Calculated properties

When the (100) tetragonal DyAgSb₂ surface in P4/nmm (4.3-Å-thick slab) is calculated with GGA-PBEsol, the mean distance to the nearest neighbour is 2.901 Å, the distance between the film's outermost nuclei is 4.008 Å and the shortest distance between two atoms is 2.766 Å.